Simulation summary

Compound, Space group, Method, Heat of formation [eV atom⁻¹]
Zn2SnSe2S2, P2, r2SCAN, -0.68